DFT results

C4 Hf2 Sc1 Ta1 [P2/m]; DFT (r2SCAN); bulk modulus B_0 247 GPa
Au5 Cu3 [P4/mmm]; DFT (r2SCAN); 3d orbital population per Cu atom (occupied states) 9.8; Cu 3d-band center vs. E_F (occupied states) -2.51 eV; 5d orbital population per Au atom (occupied states) 9.8; Au 5d-band center vs. E_F (occupied states) -4.66 eV
Ru1 Si2 Zr2 [C2/m]; DFT (r2SCAN); second-order elastic constant C46 -3.6 GPa
Cu5 Pd1 [C2/m]; DFT (r2SCAN); average QTAIM atomic volume of Pd 15.6 Å3; average QTAIM atomic volume of Cu 11.4 Å3
Cr1 Ta4 [I4/m]; DFT (r2SCAN); ⟨q_Bader⟩(Ta) 0.07 e; ⟨q_Bader⟩(Cr) -0.29 e
Y2W4Ni3C3 [C2/c]; DFT (r2SCAN); computed E_g^SOC 0.00 eV
C15H16FeO2 [P21]; hybrid DFT (HSE06); computed minimum vertical gap between the valence and conduction bands 4.92 eV; computed E_g^SOC 4.87 eV
Al3 Ir1 La3 Sn2 [P-62m]; DFT (r2SCAN); 3p orbital population per Al atom (occupied states) 2.0; Al 3p-band center vs. E_F (occupied states) -3.11 eV; 5s orbital population per Sn atom (occupied states) 1.3; Sn 5s-band center vs. E_F (occupied states) -7.50 eV; 5p orbital population per Sn atom (occupied states) 2.8; Sn 5p-band center vs. E_F (occupied states) -2.18 eV
Ca2 Ni1 P3 Zn2 [P63/mmc]; DFT (r2SCAN); magnitude of C_Q(Zn) 7.13 MHz; max. NQR freq. (Zn) 2.14 MHz
Br1 Cl3 Cs2 Sr1 [Immm]; r2SCAN+rVV10; 5p orbital population per Cs atom (occupied states) 6.0; occupied Cs 5p band centre relative to the VBM -6.21 eV; 4p orbital population per Br atom (occupied states) 5.8; occupied Br 4p band centre relative to the VBM -0.92 eV; 3p orbital population per Cl atom (occupied states) 5.8; occupied Cl 3p band centre relative to the VBM -0.61 eV
Ba1 Ge2 Ir1 Sn1 [I4mm]; DFT (r2SCAN); d_NN(Ir–Ge) 2.51 angstrom; d_NN(Ir–Sn) 2.64 angstrom; d_NN(Ba–Sn) 3.45 angstrom
Ge2Br3F [C2/m]; r2SCAN+rVV10 shifted to the HSE06 gap; refractive index extrapolated to infinite wavelength 2.12; high-frequency dielectric constant ε_∞ 4.50; RI at 589 nm 2.23; zero-frequency electronic birefringence Δn(0) 0.316; refractive-index anisotropy at 589 nm 0.389; V-number 13
Au1 Sn2 Zr1 [P4/nmm]; DFT (r2SCAN); interband contribution to ε_2 at 0.5 eV 53; interband contribution to ε_2 at 0.75 eV 47; interband contribution to ε_2 at 1 eV 41; interband contribution to ε_2 at 1.25 eV 30; interband contribution to ε_2 at 1.5 eV 30; interband contribution to ε_2 at 2 eV 32
Ga1 Nb1 Pt1 Ru1 [I-4m2]; DFT (r2SCAN); N(E_F) 0.17 per eV per atom
Y2NiCu3 [Pmm2]; DFT (r2SCAN); cell volume per atom 17.9 Å^3/atom
Co2NiInC [P4/mmm]; DFT (r2SCAN); wavelength of the dip in reflectivity 390 nm; dip reflectance 33 %